crystal; space group; system; method; remark; formation energy relative to that of off-center Cl on Cu's site [eV]
CuAl2; I4/mcm; Cl at a vacancy of Al near Al on Cu's site; r²SCAN; not checked against measurements; -0.92